First-principles data

Formula	Symmetry	Case	Theory	Remark	Relaxation volume (charge 0) [Å³]
alpha-quartz SiO2	P3221	B on Si's site next to N on O's site, in its lowest form at each charge	HSE	the spin is unsure; not checked against measurements	-8.2